At the DFT (r2SCAN) level, SrRhAlSi2 (I-4m2) shows an Al NQCC (absolute value) of 1.84 MHz, a frequency of the uppermost Al NQR line of 0.551 MHz, an EFG V_zz (Si) of 2.12 ×10²¹ V/m² and an EFG asymmetry parameter η at the Si site of 0.22.
According to r2SCAN+rVV10, RbCuCl₄ (P2₁/c, no. 14) has a Cu NQCC (absolute value) of 66.3 MHz and a frequency of the uppermost Cu NQR line of 33.2 MHz.
According to DFT (r2SCAN), Ca₂PdGa₆ (P3̄m1, no. 164) has a Pd NQCC (absolute value) of 33.0 MHz, a frequency of the uppermost Pd NQR line of 9.89 MHz, an EFG V_zz (Ga) of -4.91 ×10²¹ V/m², an EFG asymmetry parameter η at the Ga site of 0.52, a Ga NQCC (absolute value) of 20.3 MHz and a frequency of the uppermost Ga NQR line of 10.6 MHz.
At the DFT (r2SCAN) level, Ta₄NbRu (P4/mmm, no. 123) shows a Ru NQCC (absolute value) of 85.8 MHz and a frequency of the uppermost Ru NQR line of 25.7 MHz.
According to DFT (r2SCAN), IrPdB (P2₁/m, no. 11) has a B NQCC (absolute value) of 0.546 MHz and a frequency of the uppermost B NQR line of 0.299 MHz.
According to DFT (r2SCAN), NbIrZn₂ (Pmmn, no. 59) has a Zn NQCC (absolute value) of 18.4 MHz and a frequency of the uppermost Zn NQR line of 5.16 MHz.
At the DFT (r2SCAN) level, Na2Cr2AsS6 (C2/m) shows a Cr NQCC (absolute value) of 3.77 MHz, a frequency of the uppermost Cr NQR line of 1.91 MHz, an EFG V_zz (As) of -2.50 ×10²¹ V/m², an EFG asymmetry parameter η at the As site of 0.27, an As NQCC (absolute value) of 18.8 MHz and a frequency of the uppermost As NQR line of 9.50 MHz.
At the r2SCAN+rVV10 level, InCrSe₃ (Pnma, no. 62) shows a Cr NQCC (absolute value) of 2.42 MHz and a frequency of the uppermost Cr NQR line of 1.23 MHz.
According to DFT (r2SCAN), Mg₄In₂Bi (I4̄2d, no. 122) has an In NQCC (absolute value) of 92.1 MHz, a frequency of the uppermost In NQR line of 15.0 MHz, an EFG V_zz (Bi) of 15.9 ×10²¹ V/m², an EFG asymmetry parameter η at the Bi site of 0.00, a Bi NQCC (absolute value) of 163 MHz and a frequency of the uppermost Bi NQR line of 27.1 MHz.
At the r2SCAN+U level, Mg₂CrTaO₆ (P2₁/m, no. 11) shows a Ta NQCC (absolute value) of 2100 MHz and a frequency of the uppermost Ta NQR line of 450 MHz.
According to DFT (r2SCAN), CaPdIn (P6̄2m, no. 189) has an In NQCC (absolute value) of 37.7 MHz and a frequency of the uppermost In NQR line of 6.26 MHz.
At the DFT (r2SCAN) level, HfZrTiNi₂Pd₂As₄ (Pm, no. 6) shows a Zr NQCC (absolute value) of 20.6 MHz, a frequency of the uppermost Zr NQR line of 5.73 MHz, an EFG V_zz (Ti) of -1.45 ×10²¹ V/m², an EFG asymmetry parameter η at the Ti site of 0.53, a Ti NQCC (absolute value) of 8.66 MHz and a frequency of the uppermost Ti NQR line of 1.80 MHz.